Compound	Symmetry	System	Method	Remark	Result
IrAl	Pm-3m	Ni on Al's site	r²SCAN	it's magnetic in only some functionals	relaxation volume (216-site supercell) -2.6 Å³; distance from the defect atom to the nearest Ir atom 2.61 Å; Bader charge of the Ni defect atom 0.27 e; local magnetic moment of the Ni defect atom along the cell's 0.68 μB
[Ru(HO₂)₂(H₂O)₄]+ in water	-	octahedral, doublet, ligand bound by 2 O, protonated at O ×2; ligand, in any protonation state: peroxide	B3LYP-D4/C-PCM with no outer waters	-	O-H bond length of the most positive H 0.972 Å; zero-point energy 357.1 kJ/mol; coordination number of Ru 6
amorphous In2O3	-	In atom (bonded to 6 O; to 5 O without the defect; 3.00 Å from the defect) at interstitial H (charge -1; as a hydroxyl; nearest metals In at 2.7 Å, In at 2.7 Å, In at 2.8 Å, In at 3.0 Å and In at 3.1 Å)	r²SCAN	not checked against measurements; a learned potential made the glass; it may ionize in a larger cell; metals trap two of the electrons, and in HSE06 such forms are almost never as stable as charge +1; without the cell's charged background, about 0.2 eV higher per unit of positive charge; with the core hole its sign may differ	initial-state In 1s binding-energy shift (relative to its element's mean in the defect-free film) 0.04 eV; initial-state In 1s binding-energy shift (relative to the same atom without the defect) -0.01 eV
clean AlN (10-10) facet	-	reaction SiH4(g) → SiH3* + H* (dissociative adsorption; SiH3 goes to the Al atom and H to the N atom) at two top atoms that surface each other across a trough (bare Al and bare N), 1.23 nm² simulation cell	r2SCAN+rVV10	-	Bader charge of the reacting Al atom at the transition state 2.42 e; Bader charge of the reacting N atom at the transition state -2.27 e; Bader charge of the reacting Si atom at the transition state 2.11 e; Bader charge of the reacting H atom at the transition state -0.24 e
cubic Al₂Ca	Fd-3m	chemical (antisite) disorder, degree of long-range order η = 0.76, 1 for perfect order, 0 for a random alloy	LDA on PBEsol geometries	-	density of states at the Fermi level 0.51 states/(eV atom); energy above the perfect crystal 0.134 eV/atom
gaseous GaCpMe	-	name: (cyclopentadienyl)(methyl)gallium	ωB97X-D3(BJ)	-	shortest Ga-C distance (center to ligand) 2.034 Å; longest Ga-C distance (center to ligand) 2.607 Å; C-Ga-Cp angle 133 degrees
gaseous VO2F⁻	-	doublet, anion of: fluorodioxovanadium	ωB97X-D3(BJ)	-	zero-point energy 0.202 eV
Ta_Al in Al₃Sc(111) (Al/Sc-terminated, site depth 2.5 Å)	-	-	r2SCAN+rVV10 on rescaled rev-vdW-DF2 geometries	the same calculation in rev-vdW-DF2 missed its lab check on pure metals	substitution energy (Ta taken from solid Ta, Al returned to solid Al) 1.32 eV; segregation energy (from the like site 4.9 Å deep, negative if this site is favored) -0.15 eV
tetragonal Sc₃MgRu₂	P4/mmm	-	RPBE + Boltzmann transport	the same calculation in r2SCAN missed its lab check	phonon-limited resistivity at 373 K (along a) 18.2 μΩ cm; phonon-limited resistivity at 373 K (along c) 13.5 μΩ cm; phonon-limited resistivity at 373 K (averaged over directions) 16.3 μΩ cm
amorphous Al₂O₃ surface with an OH density of 7.2 nm⁻²	-	reaction Mo(CO)6 → Mo(CO)5* + CO at a full inhibitor layer of hexafluoroacetylacetone (enol) (bound by Hhfac + OH* → C5HO2F6* + H2O; 2.7 per nm²), less one molecule per cell,, 1.11 nm² periodic slab model	r2SCAN+rVV10	not checked against measurements; one patch of a glass that a learned potential made; the slab has a lower form	reaction energy (from the separated reactants to the adsorbed products) 0.95 eV; reaction energy (from the separated reactants to the separated products) 0.82 eV
gas-phase ion-pair formation e⁻ + RuCpCl → RuCl⁺ + Cp⁻ + e⁻	-	-	r2SCAN-D4//ωB97X-D3(BJ)	not checked against measurements	thermochemical threshold energy at 0 K 10.81 eV
O-site N in amorphous In-Zn mixed oxide ([In]:[Zn] = 5:1)	-	on a host O site, original nearest neighbours Zn (1.86 Å), Zn (1.98 Å) and In (2.04 Å)	r²SCAN	a learned potential made the glass; not checked against measurements, and a related check on crystals missed; one site in one model; in a larger cell the conduction band may take its electrons	reaction energy of filling the O vacancy (negative if favourable) (from ½N2, charge 0 when empty and -1 when filled, Fermi level at the conduction band minimum) 2.69 eV; reaction energy of filling the O vacancy (negative if favourable) (from ½N2, charge +2 when empty and -1 when filled, Fermi level at the conduction band minimum) 2.28 eV
amorphous In-Ga-Zn oxide (In:Ga:Zn = 3:1:1)	-	Ga atom (bonded to 4 O at 1.86 to 1.91 Å), defect-free, quenched sample 1	HSE06 on r2SCAN geometries	such values missed their lab check; a learned potential made the glass; the sign means little, as η is near 1	quadrupole coupling C_Q of ⁷¹Ga -9.2 MHz
one Mg atom on free-standing monolayer h-BN with a divacancy	-	where it lands, in a periodic sheet of 70 atoms	HSE06+rVV10 on r2SCAN+rVV10 geometries	-	highest filled level relative to the vacuum (on the atom's side) -5.99 eV; lowest empty level relative to the vacuum (on the atom's side) -2.31 eV
EtNH2 adsorbed on α-cristobalite SiO2(101) with 4.9 single silanols per nm²	-	coverage 0.61 per nm², intact	ωB97M-V//r2SCAN+rVV10	the same calculation in r2SCAN+rVV10 missed its lab check	adsorption energy (negative if bound) -0.83 eV
amorphous InGaZnO₄ generated with a cooling rate of 3 K/ps	-	In atom (bonded to 5 O; 2.60 Å from the defect) at interstitial H (charge +1; as a hydroxyl; nearest metals Ga at 2.4 Å, In at 2.6 Å, Zn at 2.7 Å, Zn at 2.7 Å and Ga at 2.9 Å)	r²SCAN	such values missed their lab check, which had only other elements; a learned potential made the glass	quadrupole coupling C_Q of ¹¹⁵In -276 MHz; field-gradient asymmetry η 0.48